First-principles data

r²SCAN gives a Zn atom (bonded to 4 O; 3.62 Å from the defect) at an O vacancy holding one H (charge +1; as H on metal; the missing O was bonded to 2 In and 2 Ga; nearest metals Ga at 1.9 Å, In at 2.2 Å, Ga at 2.6 Å, In at 2.8 Å and In at 3.5 Å) in a-InGaZnO4 (cooling rate 270 K/ps) (remark: such values missed their lab check; a learned potential made the glass) a C_Q (e²qQ/h) of ⁶⁷Zn of 14.1 MHz and a quadrupolar asymmetry of 0.57.
LAK on r2SCAN geometries predicts that a Zn atom (bonded to 4 O; 3.67 Å from the defect) at an O vacancy (charge +2; the missing O was bonded to 1 In and 3 Zn; nearest metals In at 2.1 Å, Zn at 2.3 Å, Zn at 2.5 Å, Zn at 2.8 Å and Ga at 3.4 Å) in amorphous mixed oxide of indium, gallium and zinc in the atomic proportions 1:1:2 (remark: such values missed their lab check; a learned potential made the glass) has a C_Q (e²qQ/h) of ⁶⁷Zn of -27.3 MHz.
LAK on r2SCAN geometries predicts that a Zn atom (bonded to 4 O at 1.89 to 2.21 Å) in amorphous mixed oxide of indium, gallium and zinc in the atomic proportions 1:3:6 (quenched structure 3, no defects) (remark: such values missed their lab check; a learned potential made the glass) has a C_Q (e²qQ/h) of ⁶⁷Zn of 33.7 MHz.
HSE06 on r2SCAN geometries predicts that a Zn atom (bonded to 4 O; 3.60 Å from the defect) at interstitial H (charge -1; as H on metal; nearest metals Zn at 1.5 Å, Zn at 1.9 Å, Zn at 2.3 Å, In at 2.7 Å and Zn at 3.3 Å) in amorphous mixed oxide of indium, gallium and zinc in the atomic proportions 2:1:2 (remark: such values missed their lab check; a learned potential made the glass; usually not the lowest form at this charge; includes a lasting rearrangement of the glass) has a C_Q (e²qQ/h) of ⁶⁷Zn of -23.4 MHz.